[r2SCAN with HSE06 band edges] Cu3NbSe2S2 (Cmm2), interstitial H: N_unpaired (q = +1) = 0.00, N_unpaired (q = 0) = 1, N_unpaired (q = -1) = 0.00